Computed values

Task: estimate the r²SCAN+rVV10 result for a HfSi2(010) [Cmcm]/AgCuS(010) [Cmcm] stack.
Answer: shortest distance across 2.40 Å and interface dipole -1.22 eV

Task: estimate the r²SCAN+rVV10 result for a V(110) [Im-3m]/BP(110) [F-43m] stack.
Answer: shortest distance across 2.07 Å and interface dipole -0.25 eV

Task: estimate the r²SCAN+rVV10 result for a PdAs2(110) [Pa-3]/NiSi2(110) [Fm-3m] stack.
Answer: work of separation 1.76 J/m², shortest distance across 2.24 Å and contact potential -0.03 eV

Q: What does r²SCAN+rVV10 give for a Sb2TeSe2(0001) [R3m]/CdSe(10-10) [P6_3mc] stack?
A: The work of separation is 0.24 J/m², the shortest distance across is 3.13 Å and the interface dipole is -0.48 eV.

Q: What does r2SCAN meta-GGA give for a Ba3Nb gate on ZrO2 (remark: a learned potential made the glass; this method failed a lab check: effective work function on HfO₂)?
A: The effective work function is 3.492 eV.

Task: estimate the r²SCAN+rVV10 result for a film of Ni(001) on Ni2Si(210) (Co2Si structure).
Answer: spacing 1.46 Å

Q: What does r²SCAN+rVV10 give for a film of Zn(0001) on Si-terminated Ti3SiC2(0001) (312 MAX structure)?
A: The work of separation is 1.90 J/m², the contact angle is 0 degrees and the spacing is 2.18 Å.

Task: estimate the r²SCAN+rVV10 result for a BaF2(111) [Fm-3m]/Ti(0001) [P6_3/mmc] stack (remark: an idealized interface; this method failed its lab check).
Answer: inverse interface capacitance with frozen ions -2.9 m²/F and added equivalent oxide thickness with frozen ions -1.0 Å